Calculated properties

Within ωB97M-V/SMD//B3LYP-D4, the aqueous cleavage of the Si-Si bond of Si(OH)F-Si on an edge of a ten-atom cage cut from silicon and capped with H, as on a (100) face (a cluster model of silicon) by HF with H3O⁺ (3 further explicit waters, etchant at 1 mol/L, its parts already together, associative path) (remark: this method missed its lab check) is found to have an electronic energy of the product complex relative to the separated reactants of -151.4 kJ/mol. the aqueous cleavage of the Si-C bond of SiF3-CH2F (a cluster model of a low-k film, as made or after a plasma) by acid hydrolysis with H3O⁺ (3 further explicit waters, etchant at 1 mol/L, associative path) was studied in ωB97M-V/SMD//B3LYP-D4 (remark: this method missed its lab check; probably too high, as the hydronium must stay beside the bond), where its electronic energy of the product complex relative to the separated reactants equals -127.3 kJ/mol.